PBE gives W7Co6 (space group R-3m) an enthalpy of formation of -0.1 eV per atom.